RuCrTa6 (I4/mmm, tetragonal)
functional: MACE-MPA-0 (machine-learned potential)
K_0: 268 GPa

Ni3PtSi4 (P21/m, monoclinic), (010) facet, 8.5 Å thick layer
functional: HSE06
remark: doubtful: it includes the strain energy of another functional's geometry
specific surface energy: 1.8 J/m^2